[r²SCAN+rVV10] amorphous Ge15Se85 (remark: a learned potential made the glass): electronic dielectric constant = 6.97, static dielectric constant = 8.64
[r²SCAN+rVV10] amorphous Hf0.89Al0.11OxNy (N/(N+O) = 0.05) (remark: a learned potential made the glass): electronic dielectric constant = 4.40, static dielectric constant = 18.4
[r²SCAN+rVV10] amorphous HfO2-ZrO2-Y2O3 (28.4 mol% ZrO2 and 5.3 mol% Y2O3, balance HfO2) (remark: a learned potential made the glass): electronic dielectric constant = 4.43, static dielectric constant = 21.5
[r²SCAN+rVV10] amorphous Ta93Si7 oxide (remark: a learned potential made the glass): electronic dielectric constant = 4.06, static dielectric constant = 17.1
[r²SCAN+rVV10] amorphous Si0.69Ba0.31OxNy (N/(N+O) = 0.5) (remark: a learned potential made the glass): electronic dielectric constant = 3.35, static dielectric constant = 10.5
[r²SCAN+rVV10] amorphous Si66Zr19La15 oxynitride with 35% N (remark: a learned potential made the glass): electronic dielectric constant = 3.76, static dielectric constant = 12.7
[r²SCAN+rVV10] amorphous SiO2-Al2O3-ZrO2 (17.6 mol% Al2O3 and 12.9 mol% ZrO2, balance SiO2) (remark: a learned potential made the glass; the cells have voids): electronic dielectric constant = 2.49, static dielectric constant = 5.99
[r²SCAN+rVV10] amorphous SiO2-ZnO (30 mol% ZnO, balance SiO2) (remark: a learned potential made the glass): electronic dielectric constant = 2.44, static dielectric constant = 5.57